Within DFT-PBE, the Hf(Ti) defect in TiCuSb (space group P63/mmc, hexagonal) (1/12 substitution) is found to have a substitution energy of 0.03 eV.
The (100) surface of TiNiGe2 (space group Pmn21) (7.7 Å film) was studied in DFT-r2SCAN, where its density of states within about 0.2 eV of the Fermi level equals 0.589 states/eV per atom.